{"compound": "Co substituting for Al at the Σ5 (210)[001] symmetric tilt grain boundary in CsCl-type NiAl", "system": "substituting on the most open Al site, one solute atom per 0.73 nm²", "method": "r²SCAN", "remark": "not checked against measurements", "segregation energy from a substitutional site in bulk NiAl (negative if bound) [eV]": -0.12}